Simulation summary

Formula  Space group  System  Functional  Result
orthorhombic Co2 Pd1 Pt1  Pmmm, No. 47  lattice parameters set to Co2PtCu values  HSE  electronic DOS in a window of about ±0.2 eV centered on the Fermi energy 0.443 states/eV per atom; spin polarization around the Fermi energy -45.18 %; maximum local spin moment 2.249 μB
monoclinic Al4 Co1 Cu4 Ni1  Cm, No. 8  at p = 4.5 GPa  r²SCAN  electronic DOS in a window of about ±0.2 eV centered on the Fermi energy 0.497 states/eV per atom